With r2SCAN meta-GGA, we obtain for Nb3Co3Ir2 (Pmmm) a first-neighbor distance r(Nb–Co) of 2.58 Å and a first-neighbor distance r(Co–Ir) of 2.62 Å. Calculations on Hf3FeNi2 (Cmmm) with r2SCAN meta-GGA yield a first-neighbor distance r(Hf–Fe) of 2.73 Å and a first-neighbor distance r(Hf–Ni) of 2.73 Å. With r2SCAN meta-GGA, we obtain for Na2CaS3 (P-1, No. 2) a shortest S–S distance of 2.14 Å, a first-neighbor distance r(Na–S) of 2.73 Å and a first-neighbor distance r(Ca–S) of 2.75 Å. With r2SCAN+rVV10, we obtain for BaHfSe3 (C2221, No. 20) a first-neighbor distance r(Hf–Se) of 2.62 Å and a first-neighbor distance r(Ba–Se) of 3.57 Å.